First-principles data

TiGe2O6 in Pbcn, interstitial F by r2SCAN, against HSE06's band edges -> defect's donor level, below the conduction-band bottom 1.70 eV, defect's acceptor level, above the valence-band top 2.52 eV, defect's deepest level, from the nearer band edge 1.70 eV
orthorhombic calcium titanium oxide in #62, H at an interstitial site by a hydrogen-like model (on r2SCAN's band mass) (remark: a hydrogen-like estimate) -> defect's donor level, below the conduction-band bottom 0.00 eV, defect's deepest level, from the nearer band edge 0.00 eV
KMg2BiTe in #62, H at an interstitial site by r2SCAN, against HSE06's band edges (remark: relaxed again to a volume 8% larger than its try's) -> defect's donor level, below the conduction-band bottom 0.91 eV, defect's acceptor level, above the valence-band top 0.35 eV, defect's deepest level, from the nearer band edge 0.35 eV, formation energy of interstitial H⁺ at the valence-band top 1.15 eV
BPH in P63mc, Si on P's site by r2SCAN, against HSE06's band edges -> defect's donor level, below the conduction-band bottom 2.47 eV, dopant acceptor level above the valence-band top 0.77 eV, defect's deepest level, from the nearer band edge 0.77 eV